DFT results

tetragonal intermetallic Ti₃Au₄Sn₄ (I-42m, tetragonal); r2SCAN; cell volume per atom 22.6 Å³ per atom
LaCuOSe (P4/nmm); r2SCAN; clamped-ion permittivity ε_∞ computed with the r2SCAN functional 7.15
WP12O24 (P-1); r2SCAN; formation enthalpy -1.90 eV/atom
Si2TeSe3 (P42nm); r2SCAN+rVV10; cell volume per atom 26.4 Å³ per atom
trigonal zinc gallium nitride ZnGa₁₁N₁₂ (P31m, trigonal); r2SCAN; density 6.04 g/cc; energy relative to the most stable decomposition products 53 meV atom⁻¹; cohesive energy of the solid 4.28 eV/atom; total DOS at the Fermi energy 0.17 per eV per atom
cubic perovskite CsCdBr3 (Pm-3m); DD-RSH-CAM with spin-orbit coupling; calculated DD-RSH-CAM direct–fundamental gap difference E_g,dir − E_g 0.35 eV
Ba12H5I12F7 (P222); HSE06; cell volume per atom 29.4 Å³ per atom
orthorhombic hafnium nickel silicide HfNiSi(101) surface (Pnma, orthorhombic); RPBE (remark: on (101), C next to Hf, H to Hf and Ni); dissociative chemisorption energy of CH₄ with fragments on neighbouring sites at the RPBE level -0.40 eV
triclinic Ag₄CuGe₈Na₁₉Se₂₈ (P1, triclinic); HSEsol; cell volume per atom 25.1 Å³ per atom
trigonal zinc tantalum oxide Zn₄Ta₂O₉ (P-3c1, trigonal); DD-r2SCANH with spin-orbit coupling; DD-r²SCANH E_g(min. direct) − E_g(fundamental) 0.07 eV
Ca10V6O25 (P-6), (11-22) surface; r2SCAN+U; surface energy γ 0.79 J m-2
rhombohedral tin antimonide Sn₅Sb₆ (R-3m, rhombohedral); RPBE (remark: on (0001)); RPBE potential of zero charge U_PZC -0.46 V; EDL capacitance calculated with the RPBE functional 17.0 μF/cm²
hexagonal Mg₁₆S₃Se₁₃ (P6₃/mmc, hexagonal); HSE06; calculated bandgap energy 3.47 eV
tetragonal Ga₂SiTe(102) surface (I-42d, tetragonal); r2SCAN+rVV10; surface energy γ 0.85 J m-2
tetragonal tantalum chromium silicide Ta₄CrSi₃ (I4/mcm, tetragonal), Cu as a dilute alloying solute; r2SCAN; solution energy of Cu relative to its pure element 0.72 eV; E_sol(Cu) at the solubility limit 0.86 eV; Cu impurity relaxation volume Ω_rel 0.0 Å^3; heat of solution at saturation minus that from the element 0.14 eV
rhombohedral CO₃Tl (R-3, rhombohedral); r2SCAN+rVV10; net magnetization 0.00 μB/atom
monoclinic intermetallic W₂ReRh₃ (P2/c, monoclinic); phonons alone in r2SCAN, at 300 K; electron λ_mfp (300 K, r2SCAN) 8.1 nm
rhombohedral yttrium scandate (YScO₃) (R-3, rhombohedral); HSE06; calculated bandgap energy 6.21 eV; vs observed: YScO3 (amorphous): band gap 6.0 eV (film)
Na7Ba4CaMg4SiO4(PO4)7 (P1); r2SCAN; formation enthalpy -2.86 eV/atom
stannite CuZn2GaSe4 (I-42m); HSE06; cell volume per atom 22.7 Å³ per atom
tetragonal scandium tantalum germanide ScTa₄Ge₃ (I4/mcm, tetragonal); r2SCAN; bulk elastic modulus 183 GPa
tetragonal intermetallic RaAl₄ (I4/mmm, tetragonal), elements: metals; r2SCAN; energy cost of the most favourable interchange of two atoms of different species 4.19 eV
NaZn5S5I (Pca21); r2SCAN+rVV10; density 4.04 g/cc; energy relative to the most stable decomposition products 37 meV atom⁻¹; cohesive energy of the solid 3.21 eV/atom
cubic Ga₆O₁₂SZn₄ (I-43m, cubic); r2SCAN; cell volume per atom 14.1 Å³ per atom
cubic intermetallic RuZn₆ (Fm-3m, cubic); r2SCAN; cell volume per atom 14.9 Å³ per atom
tetragonal AgKLiS₄Sb (P-42₁m, tetragonal); r2SCAN; density 3.39 g/cc; energy relative to the most stable decomposition products -1 meV atom⁻¹; cohesive energy of the solid 3.22 eV/atom
NaSr23B8N24 (P4/mmm); r2SCAN (remark: the magnetic order is undecided); site magnetic moment (max.) 0.15 μB; μ_0M 0.01 T; Fermi-level spin polarization magnitude 75 %
rhombohedral titanium tantalum nitride TiTa₄N₃(0001) surface (R-3m, rhombohedral); r2SCAN; electron work function 3.76 eV
orthorhombic niobium vanadium oxide NbVO₅(100) surface (Pnma, orthorhombic); band alignment in G0W0 (on r2SCAN's bands); IP (G0W0) 9.45 eV; EA (G0W0) 5.93 eV
orthorhombic La₃NTe (Cmcm, orthorhombic); PBEsol; cell volume per atom 25.5 Å³ per atom
spinel Y2CdS4 (Fd-3m), (311) surface; r2SCAN; surface energy γ 0.74 J m-2
tetragonal hafnium tantalum silicide HfTaSi (I4/mmm, tetragonal); r2SCAN; bulk elastic modulus 173 GPa